Task: estimate the RPBE//r²SCAN+rVV10 result for the reaction O-AlMe2* + H2 → O-AlHMe* + CH4 (co-reactant's ligand exchange; following O-H* + AlMe3 → O-AlMe2* + CH4; the grafted Al is bonded to one O and one OH of the surface) on low-cristobalite SiO2(101) carrying 4.9 single (Q³) SiOH groups per 100 Å² (slab area 1.63 nm² per cell) (remark: not checked against measurements).
Answer: pre-reaction adsorption energy (negative = energetically favorable) 0.03 eV, overall reaction energy ΔE (isolated reactants → isolated products) -0.43 eV, reaction energy at the best site found, after byproduct desorption and relative to the separated reactants -0.57 eV and ΔE (separated reactants → adsorbed products, before desorption) 0.19 eV

Task: estimate the r²SCAN+rVV10 result for the reaction BCl3(g) → BCl2* + Cl* (dissociative adsorption) at two bonded surface atoms (bare Ge and bare Ge) on H-terminated Ge(110) except at the reaction site (periodic surface cell, 1.36 nm²) (remark: not checked against measurements).
Answer: ΔE_ads before reaction (negative if bound) -0.35 eV and overall reaction energy, from the separated reactants to the product -1.48 eV